| Formula | Case | Method | Remark | Result |
|---|---|---|---|---|
| the aqueous equilibrium [Bi(H2O)8]³⁺ + SO4²⁻ ⇌ [Bi(SO4)(H2O)6]⁺ + 2 H2O | ligand, in any protonation state: sulfate | r2SCAN-D4/SMD//B3LYP-D4 with 12 explicit outer waters | the same calculation in ωB97M-V/SMD missed its lab check; the method's mean absolute error on like measurements is 1.9 log units | log10 of the binding constant at 25 °C 6.1 |
| reaction of aqueous [ZrCl3(H2O)4]⁺ with Cl⁻ yielding dissolved [ZrCl4(H2O)2] plus 2 H2O | - | ωB97M-V/SMD//B3LYP-D4 with 12 explicit outer waters plus a DLPNO-CCSD(T) correction found without them | the same calculation in ωB97M-V/SMD missed its lab check; the method's mean absolute error on like measurements is 2.3 log units | log10 of the binding constant at 25 °C -3.9 |
| formation of [Fe(C2H2O2S)(H2O)4]⁺ from [Fe(H2O)6]³⁺ and C2H2O2S²⁻ in aqueous solution with release of 2 H2O | ligand, in any protonation state: thioglycolate | r2SCAN-D4/SMD//B3LYP-D4 with no outer waters | the same calculation in ωB97M-V/SMD missed its lab check; the method's mean absolute error on like measurements is 8.8 log units; a ligand is largely a radical, so the oxidation state is only formal | log10 of the binding constant at 25 °C 45.6 |
| stepwise complex formation reaction [TiF(H2O)5]²⁺ + F⁻ ⇌ [TiF2(H2O)4]⁺ + H2O in aqueous medium | - | ωB97M-V/C-PCM//B3LYP-D4 with no outer waters | the same calculation in ωB97M-V/SMD missed its lab check | log10 of the binding constant at 25 °C 26.5 |
| formation of [Al(C7H3NO4)(H2O)3]⁺ from [Al(H2O)6]³⁺ and C7H3NO4²⁻ in aqueous solution with release of 3 H2O | ligand, in any protonation state: dipicolinate | ωB97M-V/SMD//B3LYP-D4 with no outer waters | this method missed its lab check; the method's mean absolute error on like measurements is 8.1 log units | log10 of the binding constant at 25 °C 28.0; standard Gibbs energy of reaction at 25 °C -159.9 kJ/mol |
| reaction [Fe(C2H5NO2)(OH)(H2O)4]²⁺ + C2H4NO2⁻ ⇌ [Fe(C2H4NO2)2(H2O)2]⁺ + 3 H2O in aqueous solution | ligand, in any protonation state: glycinate | ωB97M-V/C-PCM//B3LYP-D4 with no outer waters | the same calculation in ωB97M-V/SMD missed its lab check | log10 of the binding constant at 25 °C 20.7 |
| binding of C2O4²⁻ to [Co(C2O4)(H2O)4] in water to give [Co(C2O4)2(H2O)2]²⁻ and 2 H2O | ligand, in any protonation state: oxalate | r2SCAN-D4/SMD//B3LYP-D4 with 12 explicit outer waters | the same calculation in ωB97M-V/SMD missed its lab check; the method's mean absolute error on like measurements is 1.9 log units | log10 of the binding constant at 25 °C 1.7 |
| the aqueous equilibrium [Zn(H2O)6]²⁺ + C2H3N3 ⇌ [Zn(C2H3N3)(H2O)5]²⁺ + H2O | ligand, in any protonation state: 1,2,3-triazole | ωB97M-V/C-PCM//B3LYP-D4 with no outer waters | the same calculation in ωB97M-V/SMD missed its lab check | log10 of the binding constant at 25 °C 0.6 |